mBEEF gives the (110) surface plane of AlNiS<sub>2</sub> [I-42d] (3.7 Å thick film) an electron affinity of 4.5 eV.
hybrid DFT (HSE06) gives the (100) surface plane of Cd<sub>3</sub>Mg<sub>2</sub>Te<sub>5</sub> [I-4m2] (4.6 Å thick film) an electron affinity of 3.1 eV.
SCAN+rVV10 predicts that a sheet of Mg2MnI6 [P-31m] (1 layer) has an electron affinity of 3.5 eV.
hybrid DFT (HSE06) gives the (100) surface plane of MgRb<sub>2</sub>Cl<sub>2</sub>Br<sub>2</sub> [I4/mmm] (7.5 Å thick film) an electron affinity of 1.7 eV.
PBEsol+U predicts that the (100) surface plane of Zn<sub>2</sub>MgS<sub>3</sub> [Cmc2<sub>1</sub>] (5.8 Å thick film) has an electron affinity of 3.5 eV.
LAK gives the (110) surface plane of SnAgSb [F-43m] (7.1 Å thick film) an electron affinity of 4.2 eV.
optB86b-vdW predicts that a sheet of Mo<sub>3</sub>S<sub>2</sub>SeTe<sub>3</sub> [Cm] (2 layers thick) (remark: doubtful) has an electron affinity of 4.7 eV.
DFT (PBEsol) gives the (100) surface plane of Al<sub>2</sub>GaBN<sub>4</sub> [I-4] (4.2 Å thick film) an electron affinity of 3.8 eV.
r2SCAN+rVV10 predicts that the (001) surface plane of Sn<sub>2</sub>GeSi [P2<sub>1</sub>/m] (H-terminated 20.9 Å slab) has an electron affinity of 4.1 eV.
revTPSS gives the (11-20) surface of Sn3SeTe2 [P-3m1] (8.7 Å film) an electron affinity of 3.9 eV.
hybrid DFT (HSE06) predicts that the (100) surface of AlZrTaO6 [P42nm] (4.7 Å film) has an electron affinity of 3.4 eV.
hybrid DFT (HSE06) predicts that the (11-20) surface plane of Al<sub>3</sub>InP<sub>2</sub>Sb<sub>2</sub> [P3m1] (6.3 Å thick film) has an electron affinity of 4.3 eV.
v2-sregTM predicts that the (010) surface plane of BiCd<sub>2</sub>Ag<sub>3</sub>O<sub>6</sub> [C2/m] (5.1 Å thick film) has an electron affinity of 4.8 eV.
hybrid DFT (HSE06) predicts that the (110) surface plane of In<sub>2</sub>PBi [I-42d] (4.5 Å thick film) has an electron affinity of 3.3 eV.
DFT (r2SCAN) gives the (010) surface of SrCuInSe3 [P21/m] (6.1 Å film) an electron affinity of 3.3 eV.
rMS-RPBEl gives a sheet of CdI2-type SiS2 [P-3m1] (2 layers) an electron affinity of 4.6 eV.
optB88-vdW gives the (100) surface plane of tetragonal yttrium oxide chloride (3.9 Å thick film) an electron affinity of 2.2 eV.
PBEsol+D3(BJ) predicts that the (100) surface plane of mercuric selenide [Pmn2<sub>1</sub>] (15.8 Å thick film) has an electron affinity of 4.8 eV.
WC gives a (010) film of HgCdMgS<sub>3</sub> (~8 Å thick ({100} of the parent tetragonal lattice), outermost S replaced by Se) an electron affinity of 4.0 eV.
GAM predicts that a sheet of Mg2Al2S2Se3 has an electron affinity of 3.1 eV.
HISS predicts that the (100) surface of Mg2Sn2GeO8 [C2/m] (10.0 Å film) has an electron affinity of 2.8 eV.
rSCAN predicts that the (11-20) surface plane of GaAlN<sub>2</sub> [P3m1] (7.9 Å thick film) has an electron affinity of 3.4 eV.
DFT (r2SCAN) gives the (010) surface of In2MnZr2S6 [C2/m] (16.3 Å film) (remark: not the ground state) an electron affinity of 4.5 eV.
r2SCAN+D3(BJ)-ATM predicts that the (11-20) surface plane of Zn<sub>3</sub>Cd<sub>2</sub>Se<sub>5</sub> [R3m] (4.1 Å thick film) has an electron affinity of 3.5 eV.
HISS gives the (100) surface plane of MoMg<sub>3</sub>N<sub>4</sub> [C2/m] (9.0 Å thick film) an electron affinity of 1.9 eV.
DFT (PBEsol) gives the (100) surface plane of TlHgCl [P4/nmm] (8.7 Å thick film) an electron affinity of 3.9 eV.
DFT (r2SCAN) predicts that the (110) surface of BaSn2O3 [C2/c] (10.0 Å film) has an electron affinity of 3.3 eV.
DFT (LDA) predicts that the (100) surface plane of ZrHfN<sub>2</sub>O [I4mm] (4.0 Å thick film) has an electron affinity of 2.1 eV.
DFT (LDA) predicts that the (11-20) surface plane of Ga<sub>5</sub>NP<sub>3</sub>As [R3m] (7.5 Å thick film) has an electron affinity of 4.3 eV.
DFT (LDA) gives the (010) surface of Mg5CdS6 [C2/m] (11.1 Å film) an electron affinity of 3.8 eV.
HSE03 predicts that the (100) surface plane of Pb<sub>3</sub>SeTe<sub>2</sub> [Pmmn] (8.9 Å thick film) has an electron affinity of 3.7 eV.
hybrid DFT (HSE06) gives the (11-20) surface plane of InCaCsBr<sub>6</sub> [P312] (10.8 Å thick film) an electron affinity of 3.8 eV.